DFT results

At the DFT-HSE06 level, Si3F10 (space group Pm) shows a calculated band gap of 3.13 eV. At the DFT-HSE06 level, lead tungstate-III (space group P2_1/c) shows a calculated band gap of 4.19 eV. As measured, PbWO4 (scheelite, I41/a) has a band gap of 3.9 eV.